First-principles data

When Sr2CuRhO5 (space group Cmc2_1) is calculated with r2SCAN meta-GGA, the Cu–O nearest-neighbor distance is 1.81 Å, the Rh–O nearest-neighbor distance is 1.97 Å and the Sr–O nearest-neighbor distance is 2.51 Å.
We ran r2SCAN+rVV10 on ε-InSe and found that its m*_DOS (electrons) is 0.12 m_0, its effective conduction band density of states (300 K) is 1.1e+18 cm^-3, its energy offset of the second conduction band from the first is 1.04 eV, its hole effective mass is 0.30 m_0, its valence band DOS mass is 0.67 m_0 and its VB effective density of states at 300 K is 1.4e+19 cm^-3. In the lab, InSe (γ, R3m) shows a hole mass of 0.17 m_e (along c, photoluminescence).